DFT results

Within PET-OMAD-S+D3(BJ) (machine-learned potential), Sn₂S₃Se [P2/m] is found to have an energy relative to the P21/m order of 0.393 meV/atom.